crystal  symmetry  system  functional  remark  E_surf [J m⁻²]
Hf2TaNbGe2 (hafnium tantalum niobium germanide)  Immm  (100) face, d_slab = 3.8 Å  HSE06 hybrid DFT  doubtful: it includes the strain energy of another functional's geometry  2.47
Sc3RhIn3Sn2  P-62m  (10-10) surface, 19.0 Å film  HISS  doubtful: it includes the strain energy of another functional's geometry  0.81
Fe-Co-Pd compound Fe5Co4Pd  P4/m  (110) face, d_slab = 9.0 Å  DFT (PBEsol)  -  2.81
Ti2Ni2CuAl5  P4/mbm  (100) surface, 13.0 Å film  MACE-MPA-0 (machine-learned potential)  -  1.81
BaTaSe3 (barium tantalum selenide)  P6_3/mmc  (10-10) face, d_slab = 12.3 Å  vdW-DF-cx  doubtful: it includes the strain energy of another functional's geometry  0.42
Ti-Ga compound Ti2Ga  Cmcm  (001) face, d_slab = 4.5 Å  mBEEF  doubtful: it includes the strain energy of another functional's geometry  1.89
Zr-V-Ru compound ZrV4Ru5  P4/mmm  (110) face, d_slab = 4.2 Å  GAM  doubtful: it includes the strain energy of another functional's geometry  2.61
Sc-Ni-Al compound ScNi2Al2  P4/nmm  (100) face, d_slab = 7.6 Å  DFT (PBEsol)  -  1.70
Sr3MgIn2  P4/mmm  (110) surface, 5.7 Å film  DFT (PBEsol)  doubtful: this method may have relaxed the cell to another structure than the given one  0.57
Zr-Cu compound ZrCu3  P6_3/mmc  (0001) face, d_slab = 4.2 Å  HSE06 hybrid DFT  doubtful: it includes the strain energy of another functional's geometry  1.63
La-Ir-Zn compound La5Ir2Zn5  C2/m  (100) face, d_slab = 11.5 Å  r2SCAN meta-GGA  -  0.95
In4AlP2Sb3  Cm  (010) surface, 6.5 Å film  HSE06 hybrid DFT  -  0.53
Rb2NbCl6 (rubidium niobium chloride)  Fm-3m  (111) face, d_slab = 11.5 Å  DFT (PBEsol)  -  0.07
Cu2Ni3Ge2 (copper nickel germanide)  R-3m  (0001) face, d_slab = 12.3 Å  r2SCAN meta-GGA  -  1.18
Ta-W-Mo compound Ta3WMo2  P4/mmm  (110) face, d_slab = 6.8 Å  HSE06 hybrid DFT  doubtful: it includes the strain energy of another functional's geometry  3.18
CsCdTlCl6 (cesium cadmium thallium chloride)  P312  (11-20) face, d_slab = 13.6 Å  MACE-MPA-0 (machine-learned potential)  -  0.08